DFT results

r²SCAN predicts that N on O's site next to Si on Hf's site in HfO2 (Pca21) (remark: some electrons of N_O–Si_Hf(-3) may be the host's own; N_O–Si_Hf(-6) may not be converged; some electrons of N_O–Si_Hf(-6) may be the host's own) has a transition level ε(3-/6-) measured from the VBM of 4.95 eV.
HSE06 gives O_i in orthorhombic KBePO4 (Pna2_1, orthorhombic) a transition level ε(+/0) measured from the VBM of 1.31 eV, a transition level ε(+/0) measured down from the CBM of 5.90 eV, a transition level ε(0/-) measured from the VBM of 3.58 eV, a transition level ε(0/-) measured down from the CBM of 3.63 eV, a transition level ε(-/2-) measured from the VBM of 4.39 eV and a transition level ε(-/2-) measured down from the CBM of 2.82 eV.
HSE06 gives P_S in cubic Ag3NbS4 (P-43m, cubic) (remark: further charges may be stable) a transition level ε(0/-) measured from the VBM of 0.93 eV and a transition level ε(0/-) measured down from the CBM of 1.63 eV.
HSE06 gives F_S in trigonal CuScS2 (P3m1, trigonal) (site 1a at 0 0 0.62) a transition level ε(+/0) measured from the VBM of 1.86 eV and a transition level ε(+/0) measured down from the CBM of 0.04 eV.
HSE06 predicts that N_Si in pseudowollastonite-type YSiO2N (C2/c, monoclinic) (site 8f at 0.22 0.46 0.12) (remark: further charges may be stable; By its imaginary polar vibration the perfect crystal would distort at 0 K, and these numbers are for the undistorted form) has a transition level ε(+/-) measured from the VBM of 2.45 eV, a transition level ε(+/-) measured down from the CBM of 3.31 eV, a transition level ε(-/2-) measured from the VBM of 3.69 eV, a transition level ε(-/2-) measured down from the CBM of 2.08 eV, a transition level ε(2-/3-) measured from the VBM of 3.80 eV and a transition level ε(2-/3-) measured down from the CBM of 1.97 eV.
r²SCAN gives N_O–F_O in tetragonal ZrSiO4 (I4_1/amd, tetragonal) (remark: the host may rearrange around F_O–N_O(-2)) a transition level ε(0/2-) measured from the VBM of 5.00 eV.
HSE06 gives F_O in tetragonal SrSnO3 (site 4a at 0 0 0.25) a transition level ε(+/0) measured from the VBM of 3.47 eV and a transition level ε(+/0) measured down from the CBM of 0.01 eV.
HSE06 predicts that F_i–Y_Ca in cubic CaF2 (Fm-3m, cubic) (remark: the host may rearrange around Y_Ca–F_i(-1)) has a transition level ε(0/-) measured from the VBM of 9.11 eV and a transition level ε(0/-) measured down from the CBM of 0.34 eV.
HSE06 predicts that N_O in schafarzikite-type MgSb2O4 (site 8g at 0.18 0.68 0.25) has a transition level ε(0/-) measured from the VBM of 1.16 eV and a transition level ε(0/-) measured down from the CBM of 2.26 eV.
HSE06 predicts that Pb_Tl in orthorhombic TlHCO2 (Pnna, orthorhombic) has a transition level ε(+/0) measured from the VBM of 3.56 eV, a transition level ε(+/0) measured down from the CBM of 0.85 eV, a transition level ε(0/-) measured from the VBM of 3.66 eV and a transition level ε(0/-) measured down from the CBM of 0.75 eV.
HSE06 predicts that V_Zn–N_O in monoclinic InGaZnO4 (P2/m, monoclinic) (an ordered alloy) (remark: the host may rearrange around N_O–v_Zn(+1); N_O–v_Zn can rearrange into a lower defect) has a transition level ε(+/2-) measured from the VBM of 2.24 eV and a transition level ε(+/2-) measured down from the CBM of 0.75 eV.
r2SCAN+rVV10 with HSE06 band edges predicts that Mg_i in α-GeTe (remark: further charges may be stable) has a transition level ε(2+/+) measured from the VBM of 0.72 eV, a transition level ε(2+/+) measured down from the CBM of 0.00 eV, a transition level ε(+/0) measured from the VBM of 0.72 eV and a transition level ε(+/0) measured down from the CBM of 0.00 eV.